Relaxed structures from a DFT study of As on In's site at the In core of the 30° Shockley partial in InP (F-43m)

They can include metastable forms and reference structures, such as a clean host or a free molecule. Learned potentials proposed many of the starting structures, and made any amorphous part.

The defect in the perfect supercell (AsIn287P288), relaxed in r2SCAN:
576
Lattice="21.7031 -20.4618 0 21.7031 20.4618 0 0 0 16.707" pbc="T T T"
P 21.703 -17.904 0
In 24.114 -17.052 0
P 16.88 -14.494 0
P 24.114 -14.494 0
In 19.291 -13.641 0
In 26.526 -13.641 0
P 12.057 -11.083 0
P 19.291 -11.083 0
P 26.527 -11.083 0
In 14.469 -10.231 0
In 21.703 -10.231 0
In 28.938 -10.23 -0.001
P 14.469 -7.673 0
P 21.703 -7.673 0
P 28.94 -7.673 0
In 9.646 -6.821 0
In 16.88 -6.821 0
In 24.115 -6.821 0
In 31.354 -6.82 0
P 9.646 -4.263 0
P 16.88 -4.263 0
P 24.114 -4.263 0
P 38.583 -4.263 0.002
In 4.823 -3.41 0
In 12.057 -3.41 0
In 19.292 -3.41 0
In 26.526 -3.41 0
In 33.761 -3.416 -0.001
P 4.823 -0.853 0
P 12.057 -0.853 0
P 19.292 -0.853 0
P 26.526 -0.853 0
P 33.761 -0.856 -0.001
P 40.994 -0.852 0
In 0 0 0
In 7.234 0 0
In 14.469 0 0
In 21.703 0 0
In 28.937 0 0
In 36.171 -0.001 -0.001
P 7.234 2.558 0
P 14.469 2.558 0
P 21.703 2.558 0
P 28.938 2.558 0
P 36.172 2.557 0
In 9.646 3.41 0
In 16.88 3.41 0
In 24.115 3.41 0
In 31.349 3.41 0
In 38.583 3.411 0
P 9.645 5.968 0
P 16.881 5.968 0.001
P 24.115 5.968 0
P 31.349 5.968 0
In 12.057 6.819 0
In 19.292 6.82 0
In 26.526 6.821 0
In 33.76 6.821 0
P 12.057 9.378 0.002
P 19.292 9.378 0.002
P 26.526 9.378 0
In 14.468 10.228 -0.001
In 21.704 10.231 0
In 28.938 10.231 0
P 21.703 12.788 0.001
P 28.938 12.789 0
In 16.883 13.643 -0.001
In 24.115 13.641 0
P 24.114 16.199 0
In 19.293 17.052 0
In 20.497 -17.051 2.088
P 20.497 -14.494 2.088
P 27.731 -14.494 2.088
In 15.674 -13.641 2.088
In 22.908 -13.641 2.088
P 15.674 -11.083 2.088
P 22.909 -11.084 2.088
P 30.142 -11.084 2.088
In 10.851 -10.231 2.088
In 18.086 -10.231 2.088
In 25.32 -10.231 2.088
P 10.851 -7.673 2.088
P 18.086 -7.673 2.088
P 25.32 -7.673 2.089
P 32.556 -7.676 2.088
In 13.263 -6.821 2.088
In 20.497 -6.821 2.088
In 27.732 -6.822 2.088
In 34.966 -6.821 2.085
P 6.029 -4.263 2.088
P 13.263 -4.263 2.088
P 20.497 -4.263 2.088
P 27.732 -4.263 2.088
P 34.968 -4.264 2.087
In 8.44 -3.41 2.088
In 15.674 -3.41 2.088
In 22.909 -3.41 2.088
In 30.143 -3.411 2.088
In 37.379 -3.409 2.09
P 1.206 -0.853 2.088
P 8.44 -0.853 2.088
P 15.675 -0.853 2.088
P 22.909 -0.853 2.088
P 30.144 -0.853 2.088
P 37.377 -0.852 2.088
In 3.617 0 2.088
In 10.851 0 2.088
In 18.086 0 2.088
In 25.32 0 2.088
In 32.555 0 2.087
In 39.789 0.001 2.089
P 3.617 2.558 2.088
P 10.851 2.557 2.088
P 18.086 2.558 2.089
P 25.32 2.557 2.088
P 32.554 2.558 2.089
P 39.789 2.558 2.088
In 6.028 3.41 2.088
In 13.263 3.41 2.088
In 20.497 3.41 2.089
In 27.732 3.41 2.088
In 34.966 3.41 2.088
P 13.263 5.968 2.089
P 20.498 5.968 2.089
P 27.732 5.968 2.088
P 34.966 5.968 2.088
In 8.44 6.82 2.089
In 15.676 6.819 2.09
In 22.909 6.82 2.089
In 30.143 6.821 2.088
P 15.675 9.377 2.089
P 22.909 9.378 2.089
P 30.143 9.378 2.088
In 10.85 10.229 2.091
In 18.085 10.231 2.089
In 25.32 10.231 2.089
P 18.087 12.789 2.09
P 25.32 12.789 2.088
In 20.499 13.641 2.09
In 27.732 13.641 2.088
P 20.497 16.199 2.089
In 22.909 17.052 2.088
P 21.703 -17.904 4.177
In 24.114 -17.052 4.177
P 16.88 -14.494 4.177
P 24.114 -14.494 4.177
In 19.291 -13.641 4.177
In 26.526 -13.641 4.177
P 12.057 -11.083 4.177
P 19.291 -11.083 4.177
P 26.526 -11.084 4.177
In 14.468 -10.231 4.177
In 21.703 -10.231 4.177
In 28.937 -10.231 4.177
P 14.468 -7.673 4.177
P 21.703 -7.673 4.177
P 28.938 -7.674 4.176
In 9.646 -6.821 4.177
In 16.88 -6.821 4.177
In 24.114 -6.821 4.177
In 31.349 -6.821 4.177
P 9.646 -4.263 4.177
P 16.88 -4.263 4.177
P 24.115 -4.263 4.177
P 31.35 -4.264 4.176
P 38.584 -4.263 4.177
In 4.823 -3.41 4.177
In 12.057 -3.41 4.177
In 19.292 -3.41 4.177
In 26.526 -3.411 4.176
In 33.761 -3.411 4.176
P 4.823 -0.853 4.177
P 12.057 -0.853 4.177
P 19.292 -0.853 4.177
P 26.526 -0.853 4.177
P 33.761 -0.853 4.176
P 40.995 -0.852 4.177
In 0 0 4.177
In 7.234 0 4.177
In 14.469 0 4.177
In 21.703 0 4.177
In 28.938 0 4.176
In 36.172 0 4.177
P 7.234 2.558 4.177
P 14.469 2.558 4.177
P 21.703 2.558 4.177
P 28.938 2.557 4.177
P 36.172 2.558 4.177
In 9.646 3.41 4.177
In 16.881 3.409 4.178
In 24.115 3.41 4.177
In 31.349 3.411 4.177
In 38.583 3.411 4.177
P 9.646 5.968 4.177
P 16.881 5.967 4.178
P 24.115 5.968 4.177
P 31.349 5.968 4.177
In 12.057 6.82 4.177
In 19.292 6.821 4.178
In 26.526 6.821 4.177
In 33.76 6.821 4.177
P 12.058 9.378 4.178
P 19.292 9.378 4.177
P 26.526 9.378 4.177
In 14.47 10.231 4.177
In 21.703 10.231 4.177
In 28.937 10.231 4.177
P 14.468 12.789 4.176
P 21.705 12.788 4.178
P 28.938 12.789 4.177
In 16.88 13.64 4.177
In 24.116 13.641 4.178
P 24.115 16.199 4.177
In 19.292 17.052 4.177
In 20.497 -17.051 6.265
P 20.497 -14.494 6.265
P 27.731 -14.494 6.265
In 15.674 -13.641 6.265
In 22.909 -13.641 6.265
P 15.674 -11.083 6.265
P 22.909 -11.083 6.265
P 30.143 -11.084 6.265
In 10.851 -10.231 6.265
In 18.086 -10.231 6.265
In 25.32 -10.231 6.265
P 10.851 -7.673 6.265
P 18.085 -7.673 6.265
P 25.32 -7.673 6.265
P 32.555 -7.674 6.265
In 13.263 -6.821 6.265
In 20.497 -6.821 6.265
In 27.732 -6.821 6.264
In 34.968 -6.822 6.267
P 6.029 -4.263 6.265
P 13.263 -4.263 6.265
P 20.497 -4.263 6.265
P 27.732 -4.263 6.265
P 34.967 -4.264 6.265
In 8.44 -3.41 6.265
In 15.674 -3.41 6.265
In 22.909 -3.41 6.265
In 30.143 -3.41 6.265
In 37.378 -3.41 6.265
P 1.206 -0.853 6.265
P 8.44 -0.853 6.265
P 15.675 -0.853 6.265
P 22.909 -0.853 6.265
P 30.143 -0.853 6.265
P 37.377 -0.852 6.265
In 3.617 0 6.265
In 10.852 0 6.265
In 18.086 -0.001 6.266
In 25.32 0 6.265
In 32.555 0 6.265
In 39.789 0 6.265
P 3.617 2.558 6.265
P 10.852 2.558 6.265
P 18.087 2.557 6.266
P 25.32 2.558 6.265
P 32.555 2.558 6.265
P 39.789 2.558 6.265
In 6.028 3.41 6.265
In 13.263 3.41 6.265
In 20.498 3.41 6.266
In 27.732 3.41 6.265
In 34.966 3.411 6.265
P 13.264 5.968 6.265
P 20.498 5.968 6.266
P 27.732 5.968 6.265
P 34.966 5.968 6.265
In 8.44 6.82 6.265
In 15.675 6.821 6.266
In 22.909 6.82 6.266
In 30.143 6.821 6.265
P 15.674 9.379 6.266
P 22.909 9.378 6.266
P 30.143 9.379 6.265
In 10.851 10.23 6.265
In 18.086 10.231 6.266
In 25.32 10.231 6.265
P 18.085 12.789 6.266
P 25.321 12.788 6.266
In 20.497 13.641 6.266
In 27.732 13.641 6.266
P 20.497 16.199 6.265
In 22.909 17.051 6.265
P 21.703 -17.904 8.354
In 24.114 -17.052 8.354
P 16.88 -14.494 8.354
P 24.114 -14.494 8.354
In 19.291 -13.641 8.354
In 26.526 -13.641 8.354
P 12.057 -11.083 8.354
P 19.291 -11.083 8.354
P 26.526 -11.084 8.354
In 14.468 -10.231 8.354
In 21.703 -10.231 8.354
In 28.937 -10.231 8.353
P 14.469 -7.673 8.354
P 21.702 -7.673 8.353
P 28.937 -7.674 8.353
In 9.646 -6.821 8.354
In 16.88 -6.821 8.354
In 24.113 -6.821 8.353
In 31.348 -6.821 8.352
P 9.646 -4.263 8.354
P 16.88 -4.263 8.354
P 24.115 -4.263 8.353
P 31.349 -4.263 8.353
P 38.584 -4.263 8.353
In 4.823 -3.41 8.354
In 12.057 -3.41 8.354
In 19.292 -3.411 8.354
In 26.526 -3.41 8.353
In 33.76 -3.41 8.352
P 4.823 -0.853 8.354
P 12.057 -0.853 8.354
P 19.292 -0.853 8.354
P 26.526 -0.853 8.353
P 33.76 -0.852 8.354
P 40.995 -0.852 8.354
In 0 0 8.354
In 7.234 0 8.354
In 14.469 0 8.354
In 21.703 0 8.354
In 28.938 0 8.353
In 36.171 0.001 8.353
P 7.234 2.558 8.354
P 14.469 2.558 8.354
P 21.703 2.557 8.354
P 28.938 2.558 8.353
P 36.172 2.558 8.354
In 9.646 3.41 8.354
In 16.88 3.41 8.354
In 24.115 3.41 8.354
In 31.349 3.411 8.353
In 38.583 3.411 8.354
P 9.646 5.968 8.354
P 16.881 5.968 8.354
P 24.115 5.968 8.354
P 31.349 5.969 8.353
In 12.057 6.82 8.353
In 19.292 6.821 8.354
In 26.526 6.82 8.354
In 33.76 6.821 8.354
P 12.058 9.378 8.353
P 19.291 9.379 8.355
P 26.526 9.378 8.354
In 14.469 10.232 8.356
In 21.703 10.231 8.354
In 28.938 10.231 8.354
P 14.468 12.789 8.358
P 21.703 12.788 8.354
P 28.938 12.789 8.354
In 16.879 13.641 8.356
In 24.115 13.641 8.354
P 24.115 16.199 8.354
In 19.292 17.052 8.353
In 20.497 -17.051 10.442
P 20.497 -14.494 10.442
P 27.731 -14.494 10.442
In 15.674 -13.641 10.442
In 22.908 -13.641 10.442
P 15.674 -11.083 10.442
P 22.909 -11.084 10.442
P 30.142 -11.084 10.442
In 10.852 -10.231 10.442
In 18.086 -10.231 10.442
In 25.32 -10.231 10.442
P 10.852 -7.673 10.442
P 18.086 -7.673 10.442
P 25.318 -7.673 10.441
P 32.554 -7.676 10.441
In 13.263 -6.821 10.442
In 20.497 -6.821 10.442
In 27.73 -6.821 10.441
In 34.962 -6.818 10.446
P 6.029 -4.263 10.442
P 13.263 -4.263 10.442
P 20.497 -4.263 10.442
P 27.732 -4.263 10.442
P 34.967 -4.262 10.441
In 8.44 -3.41 10.442
In 15.675 -3.41 10.442
In 22.909 -3.411 10.442
In 30.142 -3.41 10.441
In 37.379 -3.408 10.44
P 1.206 -0.853 10.442
P 8.44 -0.853 10.442
P 15.675 -0.853 10.442
P 22.909 -0.853 10.442
P 30.143 -0.853 10.442
P 37.377 -0.851 10.442
In 3.617 0 10.442
In 10.851 0 10.442
In 18.086 0 10.442
In 25.32 0 10.442
In 32.555 0.001 10.442
In 39.789 0.001 10.442
P 3.617 2.558 10.442
P 10.852 2.557 10.442
P 18.086 2.557 10.442
P 25.321 2.557 10.442
P 32.554 2.559 10.441
P 39.789 2.558 10.442
In 6.028 3.41 10.442
In 13.263 3.41 10.442
In 20.498 3.41 10.442
In 27.732 3.41 10.442
In 34.966 3.411 10.442
P 13.263 5.968 10.442
P 20.498 5.968 10.442
P 27.732 5.968 10.442
P 34.966 5.968 10.442
In 8.44 6.82 10.442
In 15.675 6.821 10.442
In 22.909 6.82 10.442
In 30.143 6.821 10.442
P 15.673 9.38 10.445
P 22.909 9.378 10.442
P 30.143 9.378 10.442
In 10.85 10.229 10.44
In 18.085 10.232 10.443
In 25.321 10.231 10.442
P 18.084 12.789 10.445
P 25.32 12.789 10.442
In 20.497 13.641 10.442
In 27.732 13.641 10.442
P 20.497 16.199 10.442
In 22.909 17.052 10.442
P 21.703 -17.904 12.53
In 24.114 -17.052 12.53
P 16.88 -14.494 12.53
P 24.114 -14.494 12.53
In 19.291 -13.641 12.53
In 26.526 -13.641 12.53
P 12.057 -11.084 12.53
P 19.291 -11.083 12.53
P 26.526 -11.084 12.53
In 14.469 -10.231 12.53
In 21.703 -10.231 12.53
In 28.938 -10.23 12.531
P 14.469 -7.673 12.53
P 21.703 -7.673 12.53
P 28.937 -7.673 12.529
In 9.646 -6.821 12.53
In 16.88 -6.821 12.53
In 24.115 -6.821 12.531
In 31.35 -6.819 12.527
P 9.646 -4.263 12.53
P 16.88 -4.263 12.53
P 24.114 -4.263 12.53
P 31.347 -4.262 12.531
P 38.583 -4.261 12.529
In 4.823 -3.41 12.53
In 12.057 -3.41 12.53
In 19.292 -3.41 12.53
In 26.526 -3.41 12.53
In 33.758 -3.413 12.527
P 4.823 -0.853 12.53
P 12.057 -0.853 12.53
P 19.292 -0.853 12.53
P 26.526 -0.853 12.53
P 33.76 -0.853 12.53
P 40.994 -0.852 12.53
In 0 0 12.53
In 7.234 0 12.53
In 14.469 0 12.53
In 21.703 0 12.53
In 28.937 0 12.53
In 36.171 -0.001 12.531
P 7.234 2.558 12.53
P 14.469 2.558 12.53
P 21.703 2.557 12.53
P 28.938 2.558 12.53
P 36.172 2.557 12.53
In 9.646 3.41 12.53
In 16.88 3.41 12.53
In 24.115 3.41 12.53
In 31.349 3.41 12.531
In 38.583 3.411 12.53
P 9.645 5.968 12.53
P 16.881 5.968 12.53
P 24.115 5.968 12.53
P 31.349 5.968 12.53
In 12.057 6.819 12.53
In 19.292 6.82 12.53
In 26.526 6.82 12.53
In 33.76 6.821 12.53
P 12.056 9.378 12.529
P 19.293 9.378 12.53
P 26.526 9.378 12.53
In 14.466 10.23 12.537
In 21.704 10.231 12.53
In 28.938 10.231 12.53
P 14.463 12.793 12.541
P 21.703 12.788 12.53
P 28.938 12.789 12.53
In 16.88 13.644 12.536
In 24.115 13.641 12.53
P 24.114 16.199 12.53
In 19.293 17.052 12.53
In 20.497 -17.051 14.619
P 20.497 -14.493 14.619
P 27.731 -14.495 14.619
In 15.674 -13.641 14.619
In 22.909 -13.641 14.619
P 15.674 -11.083 14.619
P 22.909 -11.083 14.619
P 30.144 -11.084 14.619
In 10.851 -10.231 14.619
In 18.086 -10.231 14.619
In 25.32 -10.231 14.619
P 10.852 -7.673 14.619
P 18.086 -7.673 14.619
P 25.321 -7.673 14.619
P 32.561 -7.672 14.615
In 13.263 -6.821 14.619
In 20.497 -6.821 14.619
In 27.733 -6.822 14.619
As 34.965 -6.821 14.62
P 6.029 -4.263 14.619
P 13.263 -4.263 14.619
P 20.497 -4.263 14.619
P 27.731 -4.264 14.619
P 34.967 -4.271 14.615
In 8.44 -3.41 14.619
In 15.675 -3.41 14.619
In 22.909 -3.41 14.619
In 30.14 -3.409 14.618
In 37.38 -3.413 14.618
P 1.205 -0.853 14.619
P 8.44 -0.853 14.619
P 15.675 -0.853 14.619
P 22.909 -0.853 14.619
P 30.143 -0.852 14.619
P 37.377 -0.854 14.619
In 3.617 0 14.619
In 10.851 0 14.619
In 18.086 0 14.619
In 25.32 0 14.619
In 32.556 -0.001 14.619
In 39.788 0.001 14.619
P 3.616 2.557 14.619
P 10.851 2.558 14.619
P 18.086 2.557 14.619
P 25.32 2.558 14.619
P 32.555 2.557 14.619
P 39.789 2.559 14.619
In 6.028 3.41 14.619
In 13.263 3.41 14.619
In 20.498 3.41 14.619
In 27.732 3.41 14.619
In 34.966 3.41 14.619
P 13.263 5.968 14.619
P 20.498 5.968 14.619
P 27.732 5.968 14.619
P 34.966 5.968 14.619
In 8.439 6.82 14.619
In 15.675 6.819 14.619
In 22.909 6.82 14.619
In 30.143 6.821 14.619
P 15.677 9.378 14.62
P 22.909 9.378 14.619
P 30.143 9.378 14.619
In 10.855 10.229 14.619
In 18.089 10.229 14.619
In 25.321 10.231 14.619
P 18.087 12.787 14.62
P 25.32 12.789 14.619
In 20.499 13.641 14.619
In 27.732 13.641 14.619
P 20.497 16.199 14.619
In 22.909 17.051 14.619
P 31.349 -4.263 16.705
P 14.47 12.788 16.703
